Computed values

Compound, Space group, Theory, Remark, Result
Sr₄Ni₃AuIn₄, Pm, MACE-MPA-0 (machine-learned potential), -, lowest optical phonon at the zone centre (negative if imaginary) 48.41 cm⁻¹
HgSiSbAs, I212121, TASK, doubtful: the gap is so narrow that the bands may be crossed or inverted, theoretical smallest direct gap 0.112 eV
La₂VNiO₆, R3̄, r2SCAN, not the ground state, energy of formation -3.04 eV/atom
Ba₂Pd₆SiAs, R3̄m, r2SCAN, -, theoretical band gap 0.00 eV